1. rock-salt magnesia, vacancy-F pair (V_Mg–F_O), charge +2, spin 3/2, about C2v symmetry, nucleus: O with 5 Mg at 2.13 to 2.25 Å, 2.96 Å from the atom with the most spin: HSE06 (remark: HSE06, which gave the structure, may spread the hole too far) ¹⁷O principal hyperfine coupling constant (smallest in magnitude) 20.5 MHz, ¹⁷O HFC principal value Aii (second largest in magnitude) 22.9 MHz, largest-magnitude principal value of the ¹⁷O hyperfine tensor -88.6 MHz, core-polarisation term of the isotropic ¹⁷O HFCC 31.7 MHz
2. second transition state (TS2) on the pathway in which HF2⁻ attacks Si(OH)2F-OSiH3 (a cluster representing SiO2) in water and breaks its Si–O bond, 6 further explicit waters, etchant at 1 mol/L, associative path; at this point: H transfer: ωB97M-V/SMD//B3LYP-D4 WBI(Si–O_leaving) 0.44, central Si atomic charge (IAO) 1.95 e, IAO-derived partial atomic charge on the O being displaced -0.93 e
3. N penetration into NiAl(110) (Al/Ni termination), 10.0 nitrogen adatoms per square nanometer (7 per cell), all left on the surface but the most weakly bound, which moves from its best surface site to its best buried site no deeper than 2.15 Å: RPBE + harmonic transition-state theory on rescaled rev-vdW-DF2 geometries and vibrations (remark: not checked against measurements; the layer reconstructs the surface, and other reconstructions may be lower; metastable, as a structure with a displaced host atom lies over 1 eV lower) log₁₀(k/s⁻¹) at 200 °C -5.8, log₁₀(k/s⁻¹) at 300 °C -2.5, log₁₀(k/s⁻¹) at 400 °C -0.2
4. hexagonal gallium(III) nitride, B-B pair (B_Ga–B_Ga), charge +1, C1 symmetry, local vibrational mode: the 2nd highest of 13 found about its light atoms: HSE06 at r2SCAN's lattice (remark: further local modes may be missing) harmonic vibrational frequency 948 cm^-1
5. alpha-quartz silicon dioxide, oxygen divacancy (V_O–V_O), spin-polarized, total moment 0 μB at charge state +2 and 1 μB at charge state +1: HSE06 (remark: one charge is never the lowest (negative U); an unsure charge correction) double donor level (2+/+) above Ev 3.59 eV, double donor level (2+/+) below Ec 4.24 eV
6. amorphous InGaO_x (In/Ga = 1/2), Ga atom (bonded to 4 O and 1 H; to 4 O without the defect; 1.84 Å from the defect) at an O vacancy holding two H (charge 0; as two H on metals; the missing O was bonded to 3 Ga; nearest metals Ga at 1.9 Å, Ga at 2.3 Å, Ga at 2.7 Å, Ga at 3.0 Å and Ga at 3.3 Å): HSE06 on r2SCAN geometries (remark: such values missed their lab check; a learned potential made the glass; includes a lasting rearrangement of the glass) gallium-71 quadrupolar coupling C_Q 22.5 MHz
7. the aqueous cleavage of the Si-H bond of SiH3-H by acid hydrolysis with H3O⁺, 3 further explicit waters, etchant at 1 mol/L, direct path with no adduct: ωB97M-V/SMD//B3LYP-D4 (remark: this method missed its lab check; probably too high, as the hydronium must stay beside the bond) Gibbs free energy of activation ΔG‡ at 25 °C for the greatest climb from the reactants or any previously reached minimum 130.9 kJ/mol, per-bond log10 TST rate (rate in s⁻¹) for 1 M etchant at T = 25 °C -10.1, per-bond log_10(k_TST/L mol⁻¹ s⁻¹) at 25 °C in the dilute limit -10.1
8. A-lanthanum(III) oxide, Zr-Y pair (Zr_La–Y_La), charge state 0, total spin 1/2, point group approx. Cs: HSE06 (remark: this charge is never the stable one) total lanthanum spin population 0.35 electrons, total oxygen spin population 0.47 electrons, total yttrium spin population 0.00 electrons, total zirconium spin population 0.18 electrons